We ran r2SCAN+rVV10 on NaLuSe2 in #166 and found that its ΔHf is -1.9 eV/atom.